Simulation summary

crystal; system; method; remark; thermodynamic transition level ε(+2/0) relative to the valence band maximum of amorphous Si3N4 [eV]
Si dangling bond (backed by three N) with added Cl near the interface of SiO2 on Si3N4; distance from interface 1 into the amorphous Si3N4: 6.8 Å; HISS; "one site in one model; a lower structure may be missing; the passivant doesn't stay bonded at the defect; the defect moves or rebonds away from this site; the same calculation in HSE06 missed its lab check"; 1.01